Task: estimate the HSE06 result for Bi2O2Se in I4/mmm, #139.
Answer: theoretical least direct gap 2.21 eV

Q: What does r2SCAN+rVV10 give for Li3AlGeO5 in Cm, #8?
A: The volume is 8 Å³/atom.

Task: estimate the r2SCAN result for YMgAl in F-43m, #216.
Answer: theoretical band gap 0.1 eV

Task: estimate the HSEsol result for RbZn3ScS5 in R3m.
Answer: theoretical least direct gap 3.25 eV, density 3.84 g/cm³ and energy above competing phases 31 meV/atom

Task: estimate the r2SCAN result for Ag3Pd3O8 in R-3m, #166.
Answer: density 7.41 g/cm³, energy above competing phases 219 meV/atom, cohesive energy 3.29 eV/atom and states at Fermi level 0.40 per eV per atom

Q: What does HSE06 give for TiNF in I4_1md, #109?
A: The net magnetic moment is 0.0 μB/atom.

Q: What does r2SCAN+rVV10 give for Fr2MgSnTe4 in Fddd, #70?
A: The net magnetic moment is 0.0 μB/atom.

Q: What does r2SCAN give for NbNi2 in I4/mmm?
A: The volume is 13 Å³/atom.